DFT results

[rev-vdW-DF2] the reaction CH3CH2I* → CH3CHI* + H* on Ru(0001) precovered with 1.9 chd per nm², 1.59 nm² cell, chd: 1,3-cyclohexadiene (remark: this method missed its lab check on clean surfaces' barriers; any barrier to entering the layer is left out; only an estimate, as no saddle converged; further bonds break past the saddle; the top lies below the separated reactants or products): transition-state energy referenced to the vapor-phase reactant = -0.62 eV
[r2SCAN+rVV10//rev-vdW-DF2] reaction MoH2(EtCp)2* → MoH2(cyclo[C(CH2CH2)CHCHCHCH])(EtCp)* + H* on Mo(110) precovered with 9.1 NH per nm², slab area 1.75 × 10⁻¹⁴ cm² per cell (remark: the same calculation in rev-vdW-DF2 missed its lab check on clean surfaces' barriers; the layer has a lower arrangement that the search missed; the program warned about an electronic state; the layer rearranges into a higher form than its reference, and a lower one may exist): transition-state energy referenced to the vapor-phase reactant = -1.66 eV, transition-state energy relative to that on the clean surface, both referenced to the gas phase = 2.84 eV